DFT results

hybrid DFT (HSE06) gives Gd<sub>3</sub>CuO<sub>6</sub> (01-1) (P-1) (a half layer of CuO<sub>2</sub> termination above GdO, from the bulk band edges) an E<sub>vac</sub> − E<sub>CBM</sub> of 4.5 eV. hybrid DFT (HSE06) predicts that brownmillerite Sr<sub>2</sub>In<sub>2</sub>O<sub>5</sub> (010) (a half layer of O termination above O, from the bulk band edges) has an E<sub>vac</sub> − E<sub>CBM</sub> of 4.1 eV. hybrid DFT (HSE06) predicts that ordered Mg<sub>0.25</sub>Zn<sub>0.75</sub>O (10-1) (Cm) (MgZnO<sub>2</sub> termination above Zn<sub>2</sub>O<sub>2</sub>, from the bulk band edges) has an E<sub>vac</sub> − E<sub>CBM</sub> of 3.5 eV. r²SCAN+rVV10 predicts that Sr<sub>4</sub>SnSe<sub>5</sub> (110) (I4) (a half layer of SnSe termination above SrSe, from the bulk band edges) has an E<sub>vac</sub> − E<sub>CBM</sub> of 2.6 eV. hybrid DFT (HSE06) predicts that the (100) surface of Ba3SnP3 (P21/c) (ending in Ba over SnP, from the bulk band edges) has an E<sub>vac</sub> − E<sub>CBM</sub> of 1.8 eV. r²SCAN+rVV10 predicts that NiGa<sub>2</sub>Se<sub>4</sub> (0001) (P-3m1) (Se termination above Ga, from the bulk band edges) has an E<sub>vac</sub> − E<sub>CBM</sub> of 4.0 eV. hybrid DFT (HSE06) predicts that the (110) surface of MnSO4 (Cmcm) (ending in half a plane of Mn over O, from the bulk band edges) has an E<sub>vac</sub> − E<sub>CBM</sub> of 1.3 eV. DFT (r2SCAN) predicts that the (210) surface of LiSbF4 (P213) (ending in F over Sb, from the bulk band edges) has an E<sub>vac</sub> − E<sub>CBM</sub> of 1.4 eV. DFT (r2SCAN) gives the (001) surface of Ba<sub>5</sub>Bi<sub>2</sub>O<sub>9</sub>(O<sub>2</sub>) (C2) (a half layer of O termination above Ba, O and 2 O, from the bulk band edges) an E<sub>vac</sub> − E<sub>CBM</sub> of 1.6 eV. DFT (r2SCAN) predicts that Cu<sub>5</sub>Sc<sub>5</sub>O<sub>13</sub> (211) (P1) (O termination above O and 3 O, from the bulk band edges) has an E<sub>vac</sub> − E<sub>CBM</sub> of 5.2 eV. r²SCAN+rVV10 gives BaSrTiSe<sub>4</sub> (010) (P2<sub>1</sub>/m) (Se termination above BaSrTiSe<sub>2</sub>, from the bulk band edges) an E<sub>vac</sub> − E<sub>CBM</sub> of 3.9 eV. DFT (r2SCAN) gives MgPdO<sub>3</sub> (10-14) (R3c) (O termination above O and Pd, from the bulk band edges) an E<sub>vac</sub> − E<sub>CBM</sub> of 7.2 eV. hybrid DFT (HSE06) predicts that the (201) surface of BaSr3O4 (Cmmm) (ending in BaSr3O4 over BaSr3O4, from the bulk band edges) has an E<sub>vac</sub> − E<sub>CBM</sub> of 0.1 eV. hybrid DFT (HSE06) gives the (001) surface of InSb2S4Cl (C2/m) (ending in S over In, from the bulk band edges) an E<sub>vac</sub> − E<sub>CBM</sub> of 4.4 eV. DFT (r2SCAN) predicts that Sr<sub>3</sub>V<sub>2</sub>H<sub>2</sub>O<sub>5</sub> (101) (Immm) (Sr termination above O, from the bulk band edges) has an E<sub>vac</sub> − E<sub>CBM</sub> of 1.8 eV. r²SCAN+rVV10 gives the (101) surface of C3H6KO7P (P212121) (ending in H (out of KH) over H (out of HC), HO2 (out of KHO3), KO (out of KHO3), O, C (out of HC), P, C, H, K (out of KH) and H, from the bulk band edges) an E<sub>vac</sub> − E<sub>CBM</sub> of 0.4 eV.